First-principles data

* ScFeO3 (R-3c): SOGGA net moment 0.20 μB per atom
* RuCo2NiAl4 (P4/mmm), (100) in-plane biaxial strain of -1.2%: PBEsol net moment 0.00 μB per atom
* β-NiMn, -1% [001] uniaxial strain: PBEsol net moment 2.14 μB per atom
* ZrCrNb2C4 (C2/m): r²SCAN net moment 0.28 μB per atom
* BaIrAlO6 (P-31m): LAK net moment 0.03 μB per atom
* Ti2Co3Al (P4/mmm), (001) in-plane biaxial strain of -1.5%: PBEsol net moment 0.25 μB per atom
* Fe4RhPd2Ni (P4/mmm): OFR2 net moment 1.67 μB per atom
* NpAsS (P4/nmm), (001) in-plane biaxial strain of +1%: r2SCAN+SOC net moment 1.19 μB per atom
* BaCrSe3 (Pm-3m): r²SCAN (remark: not the ground state) net moment 0.57 μB per atom
* Hf2MoMn3 (R-3m): LDA net moment 0.37 μB per atom
* Cr2TaZrC4 (P2/m), using the Cr2TaNbC4 cell parameters: r²SCAN net moment 0.53 μB per atom
* Ta2Fe3Ni (R-3m), all spins aligned parallel: r2SCAN+SOC net moment 0.60 μB per atom